DFT results

amorphous 75.7TiO<sub>2</sub>–18.3Al<sub>2</sub>O<sub>3</sub>–5.9GeO<sub>2</sub> (mol%) by r²SCAN with HSE06's shift (remark: a learned potential made the glass) => theoretical Tauc gap 4.14 eV, real part of the refractive index at 633 nm 2.181
amorphous La65Hf35 oxynitride with 9% N by r²SCAN+rVV10 (remark: a learned potential made the glass) => mass density (ρ) 7.264 g/cm3, Young's modulus (Y) 93.9 GPa, average cation coordination number 6.37, bond length (mean) 2.364 angstrom, ΔE<sub>form</sub> -3.52 eV atom⁻¹
amorphous 74.2HfO<sub>2</sub>–15.7Sc<sub>2</sub>O<sub>3</sub>–10.1Lu<sub>2</sub>O<sub>3</sub> (mol%) by DFT (r2SCAN) (remark: a learned potential made the glass) => static relative permittivity 17.4
a-Hf<sub>0.66</sub>Y<sub>0.21</sub>Si<sub>0.13</sub>O<sub>1.09</sub>N<sub>0.537</sub> by DFT (r2SCAN) (remark: a learned potential made the glass) => static relative permittivity 18.8
a-Ge<sub>20</sub>In<sub>8</sub>Se<sub>72</sub> by r²SCAN with HSE06's shift (remark: a learned potential made the glass) => real part of the refractive index at 1550 nm 2.529
a-Si<sub>46</sub>N<sub>39</sub>C<sub>15</sub> (mass density 2.568 g cm⁻³) by r²SCAN with HSE06's shift (remark: a learned potential made the glass; this method failed a lab check: refractive index) => real part of the refractive index at 633 nm 2.248
a-Ge<sub>40</sub>Se<sub>38</sub>Te<sub>22</sub> by DFT (r2SCAN) (remark: a learned potential made the glass) => static relative permittivity 18.4
a-Ge<sub>19</sub>As<sub>15</sub>Se<sub>66</sub> by r²SCAN with HSE06's shift (remark: a learned potential made the glass) => real part of the refractive index at 1550 nm 2.535
amorphous Zn63In24Ga13 oxide by r²SCAN with HSE06's shift (remark: a learned potential made the glass) => real part of the refractive index at 633 nm 2.090
a-Si<sub>0.68</sub>Ca<sub>0.32</sub>O<sub>0.547</sub>N<sub>0.755</sub> by r²SCAN+rVV10 (remark: a learned potential made the glass) => mass density (ρ) 2.941 g/cm3, Young's modulus (Y) 136 GPa, average cation coordination number 4.67, bond length (mean) 2.021 angstrom, ΔE<sub>form</sub> -2.01 eV atom⁻¹
amorphous Si53B28Na14Ti5 oxide by r²SCAN+rVV10 (remark: a learned potential made the glass) => average cation coordination number 3.96, bond length (mean) 1.741 angstrom, ΔE<sub>form</sub> -2.80 eV atom⁻¹
amorphous 50MgO–36SiO<sub>2</sub>–14SrO (mol%) by hybrid DFT (HSE06) (remark: a learned potential made the glass) => theoretical band gap including tail states 5.39 eV
amorphous P11Se89 by DFT (r2SCAN) (remark: a learned potential made the glass) => static relative permittivity 9.11
amorphous 55Al<sub>2</sub>O<sub>3</sub>–45Ta<sub>2</sub>O<sub>5</sub> (mol%) by hybrid DFT (HSE06) (remark: a learned potential made the glass) => theoretical band gap including tail states 5.04 eV
amorphous 77.3SiO<sub>2</sub>–16.6Al<sub>2</sub>O<sub>3</sub>–6.1B<sub>2</sub>O<sub>3</sub> (mol%) by DFT (r2SCAN) (remark: a learned potential made the glass) => static relative permittivity 4.76
amorphous Zr55Al36Ti9 oxide by r²SCAN+rVV10 (remark: a learned potential made the glass) => mass density (ρ) 4.672 g/cm3, Young's modulus (Y) 144 GPa, average cation coordination number 5.77, bond length (mean) 2.027 angstrom, ΔE<sub>form</sub> -3.48 eV atom⁻¹
a-Si<sub>66</sub>H<sub>34</sub> (mass density 2.132 g cm⁻³) by DFT (r2SCAN) (remark: a learned potential made the glass) => static relative permittivity 12.7
amorphous 36Al<sub>2</sub>O<sub>3</sub>–45.6SiO<sub>2</sub>–11Y<sub>2</sub>O<sub>3</sub>–7.4CaO (mol%) by r²SCAN+rVV10 (remark: a learned potential made the glass) => mass density (ρ) 3.198 g/cm3, Young's modulus (Y) 98.7 GPa, average cation coordination number 4.68, bond length (mean) 1.900 angstrom, ΔE<sub>form</sub> -3.23 eV atom⁻¹
amorphous Ge50Se25Te25 by r²SCAN with HSE06's shift (remark: a learned potential made the glass) => real part of the refractive index at 1550 nm 4.186
amorphous 66Ga<sub>2</sub>O<sub>3</sub>–34In<sub>2</sub>O<sub>3</sub> (mol%) by r²SCAN with HSE06's shift (remark: a learned potential made the glass) => real part of the refractive index at 633 nm 1.969
amorphous 29.5Ga<sub>2</sub>O<sub>3</sub>–48.5SnO<sub>2</sub>–22In<sub>2</sub>O<sub>3</sub> (mol%) by DFT (r2SCAN) (remark: a learned potential made the glass) => static relative permittivity 13.7
amorphous Ti43Al37Zr20 oxide by r²SCAN with HSE06's shift (remark: a learned potential made the glass) => theoretical Tauc gap 4.29 eV, real part of the refractive index at 633 nm 2.128
amorphous La40Ta35Al25 oxide by r²SCAN+rVV10 (remark: a learned potential made the glass) => mass density (ρ) 6.572 g/cm3, Young's modulus (Y) 104 GPa, average cation coordination number 6.14, bond length (mean) 2.202 angstrom, ΔE<sub>form</sub> -3.41 eV atom⁻¹
amorphous 80.6ZrO<sub>2</sub>–14.7HfO<sub>2</sub>–4.7Ta<sub>2</sub>O<sub>5</sub> (mol%) by r²SCAN+rVV10 (remark: a learned potential made the glass) => mass density (ρ) 6.374 g/cm3, Young's modulus (Y) 142 GPa, average cation coordination number 6.50, bond length (mean) 2.120 angstrom, ΔE<sub>form</sub> -3.61 eV atom⁻¹
amorphous Si8As7Se76.5Te8.5 by r²SCAN+D3 (remark: a learned potential made the glass) => theoretical bandgap without tail states 1.60 eV
amorphous 79.5HfO<sub>2</sub>–17.5Ta<sub>2</sub>O<sub>5</sub>–3Al<sub>2</sub>O<sub>3</sub> (mol%) by DFT (r2SCAN) (remark: a learned potential made the glass) => static relative permittivity 18.2
amorphous Si66Mg19La15 oxide by r²SCAN+rVV10 (remark: a learned potential made the glass) => mass density (ρ) 3.240 g/cm3, Young's modulus (Y) 76.7 GPa, average cation coordination number 4.59, bond length (mean) 1.912 angstrom, ΔE<sub>form</sub> -3.10 eV atom⁻¹
a-Hf<sub>0.65</sub>La<sub>0.35</sub>O<sub>0.73</sub>N<sub>0.73</sub> by r²SCAN with HSE06's shift (remark: a learned potential made the glass) => theoretical Tauc gap 3.18 eV, real part of the refractive index at 633 nm 2.422
amorphous Si64Ta36 oxide by DFT (r2SCAN) (remark: a learned potential made the glass) => energy of formation per atom -2.923 eV atom⁻¹
amorphous 62.2Ta<sub>2</sub>O<sub>5</sub>–31.9MgO–5.9Al<sub>2</sub>O<sub>3</sub> (mol%) by r²SCAN with HSE06's shift (remark: a learned potential made the glass) => theoretical Tauc gap 4.78 eV, real part of the refractive index at 633 nm 2.039
amorphous Si40Te60 by r²SCAN with HSE06's shift (remark: a learned potential made the glass; this method failed a lab check: Tauc gap, between like materials) => theoretical Tauc gap 1.20 eV
amorphous 70.6SiO<sub>2</sub>–14.1Al<sub>2</sub>O<sub>3</sub>–11.8TiO<sub>2</sub>–3.5La<sub>2</sub>O<sub>3</sub> (mol%) by DFT (r2SCAN) (remark: a learned potential made the glass) => energy of formation per atom -3.025 eV atom⁻¹